rutile tin dioxide, La_Sn, net charge -1 e
functional: r²SCAN
off-center displacement of La: 0.16 Å